{"formula": "Al3In2P3As2", "sg": "No. 44", "case": "point defect Sn(Al) (site 2 of 3), 1 in 15", "xc": "DFT (r2SCAN)", "lattice constant a [Å]": 4.062, "unit-cell edge length b [Å]": 4.064, "c-axis lattice parameter [Å]": 28.69, "⟨d⟩ from the doped site to its 4 NNs [Å]": 2.572, "relative change in volume per atom [%]": 1.112}
{"formula": "CoNi2Al4", "sg": "C2/m", "xc": "vdW-DF3-opt2", "calculated energy gap [eV]": 0.00}